K2PbSnTe4 (space group I-42m), 119Sn Mössbauer spectrum
functional: r²SCAN+rVV10
isomer shift (IS) at the Sn site relative to CaSnO3 or SnO2: 1.84 mm/s
electric quadrupole splitting at the tin nucleus: 0.11 mm/s
electric field gradient (EFG) V_zz at tin nuclei: -1.38 ×10²¹ V/m²
electric field gradient asymmetry η at the tin nucleus: 0.00

Pd7GaAs2Te2 (space group I4/mmm, No. 139)
functional: r2SCAN
electric field gradient (EFG) V_zz at gallium nuclei: -0.65 ×10²¹ V/m²
electric field gradient asymmetry η at the gallium nucleus: 0.00
magnitude of the Ga quadrupole coupling constant: 2.69 MHz
maximum gallium nuclear quadrupole resonance (NQR) frequency: 1.35 MHz
electric field gradient (EFG) V_zz at arsenic nuclei: -9.51 ×10²¹ V/m²
electric field gradient asymmetry η at the arsenic nucleus: 0.00

KHgScBr6 (space group P-31c)
functional: r²SCAN+rVV10
V/N: 33.1 A^3/atom

MoRh2Pt (space group Ama2, No. 40)
functional: r2SCAN
g(E_F): 0.86 per eV per atom

NiSeO4·H2O (space group C2/c, No. 15)
functional: r²SCAN+U
antiferromagnetic ordering temperature: 15 K
mean-field estimate of the ordering temperature: 21 K
θ_CW: -12 K
energy width of the spin-wave spectrum: 6.5 meV
maximum magnon velocity: 2.2 km s⁻¹
minimum spin-wave velocity: 1.5 km s⁻¹

Sc6Ni5Rh (space group Cmmm)
functional: r2SCAN
remark: metallic, and in good metals electrons carry most of the heat
K/G: 2.47
longitudinal speed of sound: 5.66 km s⁻¹
shear sound velocity: 2.90 km s⁻¹
average speed of sound: 3.25 km s⁻¹
T_Debye: 386 K
minimum lattice thermal conductivity: 1.0 W/(m K)

Ca4YO(BO3)3 (space group Cm, No. 8)
functional: r2SCAN
CBM effective mass: 0.70 mₑ

Sr2NpZrS6 (space group P21/c, No. 14)
functional: r²SCAN+rVV10
CBM effective mass: 9.50 mₑ